CaPdAlSi2 [I-4m2, #119], gallium at the silicon position, on 1 of 18 sublattice sites; r2SCAN; ΔE_sub: -0.07 eV
MgZn5Te6 [P3m1, #156], gallium at the zinc position (site 2 of 5), on 1 of 15 sublattice sites; MACE-MPA-0 (machine-learned potential); ΔE_sub: 0.54 eV
FeSi-type RuSi [P213, #198], calcium at the ruthenium position, on 1 of 16 sublattice sites; SCAN+rVV10 (remark: doubtful: it includes the strain energy of another functional's geometry); ΔE_sub: 2.99 eV
MgAl2Se4 [P-42m, #111], arsenic at the selenium position, on 1 of 16 sublattice sites; r2SCAN+D4 (remark: doubtful: it includes the strain energy of another functional's geometry); ΔE_sub: 2.08 eV
Rb2TiCl4Br2 [I4/mmm], S substituting for Cl, 1 in 16; PBEsol; ΔE_sub: 2.59 eV
Mo2SSe2Te, As substituting for Se (site 2 of 2) in a sheet, 1 in 12; PBEsol; ΔE_sub: 1.68 eV
ordered ZnSe0.75Te0.25 [Pmm2, #25], bromine at the tellurium position, on 1 of 4 sublattice sites; HSE06+D3(BJ) (remark: doubtful: it includes the strain energy of another functional's geometry); ΔE_sub: 0.59 eV
MgAl2O4 [Cmcm], As substituting for Al, 1 in 20; r2SCAN; ΔE_sub: 7.52 eV
La3Sn4Bi [I4/mcm, #140], gallium at the tin position, on 1 of 16 sublattice sites; PET-MAD-S 1.6 (machine-learned potential); ΔE_sub: 0.13 eV
BaPd2Al3 [Cmcm, #63], silver at the palladium position, on 1 of 8 sublattice sites; PET-MAD-S 1.6 (machine-learned potential); ΔE_sub: 1.42 eV
Y4IrTe3 [Cmmm, #65], scandium at the yttrium position (next to 2 Ir and 4 Te), on 1 of 16 sublattice sites; SevenNet-0 (machine-learned potential); ΔE_sub: 0.25 eV
SrCaGaSi [Amm2], Sc substituting for Ca, 1 in 7; vdW-DF2 (remark: doubtful: it includes the strain energy of another functional's geometry); ΔE_sub: 0.49 eV
chalcopyrite-type ZnGeP2, cadmium at the germanium position, on 1 of 8 sublattice sites; r2SCAN; ΔE_sub: 1.63 eV
ordered Sc0.625Al0.375N [P-4, #81], carbon at the nitrogen position (next to 2 Al and 2 Sc), on 1 of 16 sublattice sites; MACE-MPA-0+D3(BJ) (machine-learned potential); ΔE_sub: 3.84 eV
Cu3Au-type TaIr3, zirconium at the tantalum position, on 1 of 8 sublattice sites; PET-OMat-S (machine-learned potential); ΔE_sub: -0.43 eV
V2TaMoS8 [P-6m2, #187], chlorine at the sulfur position (site 4 of 4), on 1 of 24 sublattice sites; HSE06+D3(BJ); ΔE_sub: -0.48 eV
pyrite-type PdN2 [Pa-3], Br substituting for N, 1 in 32; PBEsol (remark: doubtful); ΔE_sub: 3.05 eV
Ba2VN3 [Cmcm, #63], carbon at the nitrogen position (6-fold site), on 1 of 18 sublattice sites; HSE06 (remark: doubtful: it includes the strain energy of another functional's geometry); ΔE_sub: 3.16 eV
Sr3Mn2FeO9 [P3m1, #156], sodium at the strontium position (site 2 of 3), on 1 of 9 sublattice sites; HSE06 (remark: doubtful: it includes the strain energy of another functional's geometry); ΔE_sub: 4.87 eV
CaZnAsCl, tellurium at the chlorine position in a sheet, on 1 of 8 sublattice sites; PET-OMat-S (machine-learned potential); ΔE_sub: 2.82 eV
W2FeB2 [P4/mbm, #127], nickel at the iron position, on 1 of 6 sublattice sites; MS-PBEl (remark: doubtful: it includes the strain energy of another functional's geometry); ΔE_sub: 0.22 eV
Co2NiAl [P4/mmm, #123], tin at the aluminum position, on 1 of 8 sublattice sites; BEEF-vdW (remark: doubtful: it includes the strain energy of another functional's geometry); ΔE_sub: 1.42 eV
BaH2At [Cm, #8], selenium at the astatine position (22-fold site), on 1 of 8 sublattice sites; PET-MAD-S 1.6 (machine-learned potential) (remark: doubtful); ΔE_sub: 0.82 eV
ZrTaNb4N6 [P3m1, #156], tungsten at the niobium position (site 4 of 4), on 1 of 16 sublattice sites; PBEsol; ΔE_sub: 2.17 eV
In2AlTe4 [I-42m, #121], germanium at the indium position, on 1 of 8 sublattice sites; r2SCAN (remark: doubtful: it relaxed to a cell whose proportions differ from the given one's by over 8%); ΔE_sub: 0.86 eV
cooperite (PtS), tin at the platinum position, on 1 of 16 sublattice sites; PET-OMat-S (machine-learned potential); ΔE_sub: 0.27 eV
Hf4NbC4 [I4/m, #87], vanadium at the niobium position, on 1 of 4 sublattice sites; PBEsol; ΔE_sub: 0.66 eV
K2BaBiH [P2/m], Rb substituting for Ba, 1 in 6; MS2 (remark: doubtful: it includes the strain energy of another functional's geometry); ΔE_sub: 1.09 eV
Ti3InN [R-3m, #166], silver at the titanium position, on 1 of 21 sublattice sites; MACE-MPA-0+D3(BJ) (machine-learned potential); ΔE_sub: 2.33 eV
In5Al2P7 [P1, #1], silicon at the indium position (site 2 of 5), on 1 of 10 sublattice sites; r2SCAN+D3(BJ)-ATM (remark: doubtful); ΔE_sub: 1.38 eV
Ti2IrNiCu2Al2 [P-4m2, #115], cadmium at the copper position (site 1 of 2), on 1 of 8 sublattice sites; GAM (remark: doubtful: it includes the strain energy of another functional's geometry); ΔE_sub: 1.39 eV
La2Cd2PSbO2 [P4mm, #99], nitrogen at the oxygen position, on 1 of 8 sublattice sites; LDA (remark: doubtful: it includes the strain energy of another functional's geometry); ΔE_sub: 3.97 eV